First-principles data

Compound & Symmetry & System & Functional & Result \\
\hline
orthorhombic intermetallic PtCuAl & Fdd2, #43 & - & r2SCAN meta-GGA & platinum electric field gradient (V$_{zz}$) -9.82 ×10²¹ V/m²; EFG asymmetry parameter η at the Pt site 0.72 \\
Hf3NiPd2Ga3 & P-6 & - & r2SCAN meta-GGA & energy above hull (E$_{hull}$) 3 meV atom⁻¹ \\
Ti3Fe2Al3 & P-62m & - & r2SCAN + spin-orbit coupling & magnetocrystalline anisotropy constant -0.47 MJ/m³; MCA energy -0.18 meV per magnetic atom \\
rhombohedral intermetallic Ca$_4$PtAu$_2$ & R$\bar{3}$m, #166 & 197Au Mössbauer spectroscopy & r2SCAN meta-GGA & quadrupolar splitting for Au -0.90 mm/s; gold electric field gradient (V$_{zz}$) -8.48 ×10²¹ V/m²; EFG asymmetry parameter η at the Au site 0.00 \\